First-principles data

orthorhombic intermetallic Sc2TaMn2 [Cmmm] by HSE06 (remark: doubtful: it relaxed to a cell whose proportions differ from the given one's by over 8%) → net spin moment 1.2 μB per atom
tetragonal Fe3B (iron boride) [I-42m], under biaxial strain of -3.6% in the (100) plane, other dimensions fixed by HISS → net spin moment 1.9 μB per atom
TiMoNiCo5 [Pmm2] by r²SCAN (remark: doubtful) → net spin moment 0.6 μB per atom
VTeS [P2/m], spins ferromagnetic by r2SCAN+D3(BJ) → net spin moment 0.3 μB per atom
monoclinic intermetallic RuCo6 [C2/m], (100) biaxial strain, ε = +1% by r²SCAN → net spin moment 1.8 μB per atom
UCo2In [Fm-3m] by PBEsol (remark: doubtful) → net spin moment 0.2 μB per atom
tetragonal EuFCl [P4/nmm], under uniaxial strain of +2% in the [001] direction by TASK → net spin moment 2.3 μB per atom
K6Fe2O5 [Cm], -0.8% uniaxial strain along [001] by PBEsol+U → net spin moment 0.0 μB per atom